First-principles data

formula & space group & system & functional & atomic volume [Å3/atom] \\
\hline
ordered Si0.5Ge0.5 & #160 & -2% (11-20) biaxial strain & Tersoff (force field) & 20.7 \\